Calculated properties

Q: What does r²SCAN give for YAuS2 (space group R-3m)?
A: The formation enthalpy is -1.52 eV/atom.

Q: What does MACE-MPA-0 (machine-learned potential) give for LiRuAs (space group P-62m)?
A: The formation enthalpy is -0.39 eV/atom.

Task: estimate the HSE result for CdIn4Sb4S (space group R3m).
Answer: formation enthalpy -0.30 eV/atom

Q: What does PET-OMat-S (machine-learned potential) give for Ti4PdAu (space group Cmmm)?
A: The formation enthalpy is -0.40 eV/atom.

Task: estimate the r²SCAN result for ScTiRuFe (space group F-43m) (remark: doubtful).
Answer: formation enthalpy -0.34 eV/atom

Q: What does HSE06+D3(BJ) give for HfSn2Se4Te2 (space group C2/m) (remark: doubtful: it relaxed to a cell whose proportions differ from the given one's by over 8%)?
A: The formation enthalpy is -0.65 eV/atom.

Q: What does BEEF-vdW give for Si2Te3 (space group P-31m)?
A: The formation enthalpy is 0.05 eV/atom.
In experiments on Si2Te3 (P-31c), the formation enthalpy is -18.3 kcal/mol (mass spectrometry of vapour).

Task: estimate the GGA-PBEsol result for La4O (space group Pm-3m).
Answer: formation enthalpy -1.17 eV/atom

Task: estimate the MACE-MPA-0 (machine-learned potential) result for NbFeNiSi2 (space group I-4m2).
Answer: formation enthalpy -0.47 eV/atom

Task: estimate the GGA-PBEsol result for Na4H2O2BrCl (space group Pm).
Answer: formation enthalpy -1.52 eV/atom

Task: estimate the GGA-PBEsol result for ordered Ga0.5Al0.5BN2 (space group Cm).
Answer: formation enthalpy -0.93 eV/atom

Task: estimate the GGA-PBEsol result for YGeNO2 (space group Imma).
Answer: formation enthalpy -1.89 eV/atom

Q: What does r²SCAN give for Ba2NiSeO6 (space group Fm-3m) (remark: not the ground state)?
A: The formation enthalpy is -1.86 eV/atom.

Q: What does AM05 give for HfIrCuIn (space group F-43m)?
A: The formation enthalpy is -0.43 eV/atom.

Task: estimate the r²SCAN result for RhCu7 (space group P4/mmm).
Answer: formation enthalpy 0.01 eV/atom

Q: What does PET-MAD-S 1.6 (machine-learned potential) give for ordered Ti2In0.5Al0.5C (space group P-6m2)?
A: The formation enthalpy is -0.82 eV/atom.

Q: What does BLYP give for SnGe4SiN8 (space group R3m) (remark: doubtful: it includes the strain energy of another functional's geometry)?
A: The formation enthalpy is 0.29 eV/atom.

Task: estimate the SevenNet-0 (machine-learned potential) result for Na2SiSO6 (space group R3).
Answer: formation enthalpy -1.71 eV/atom

Q: What does rVV10 give for Pt2Te2ClF3 (space group P1)?
A: The formation enthalpy is -1.08 eV/atom.

Q: What does r²SCAN give for Hf2PdN (space group P63/mmc) (remark: doubtful: two programs disagree under PBEsol)?
A: The formation enthalpy is -1.18 eV/atom.

Q: What does r2SCAN+SOC give for Y4Ga2Al (space group R-3m)?
A: The formation enthalpy is -0.47 eV/atom.

Task: estimate the DFT-LDA result for MgBe3Se4 (space group P-43m).
Answer: formation enthalpy -0.85 eV/atom

Task: estimate the BEEF-vdW result for WIrRh2 (space group Cmcm).
Answer: formation enthalpy -0.29 eV/atom

Task: estimate the MS1 result for ordered Mg0.5Cd0.5SnSb0.5As1.5 (space group Cm) (remark: doubtful: it includes the strain energy of another functional's geometry).
Answer: formation enthalpy -0.18 eV/atom